We ran LAK on r²SCAN geometries on an O atom (bonded to 1 In, 1 Ga and 1 Zn; 2.66 Å from the defect) at an O vacancy (charge +2; the missing O was bonded to 2 Ga and 1 Zn; nearest metals Ga at 1.8 Å, Zn at 2.0 Å, Ga at 2.1 Å, Ga at 3.3 Å and Ga at 3.7 Å) in a-InGaZnO₄ at a low density of 5.53 g/cm³ (remark: such values missed their lab check; a learned potential made the glass) and found that its ¹⁷O quadrupolar coupling constant C_Q is -4.69 MHz.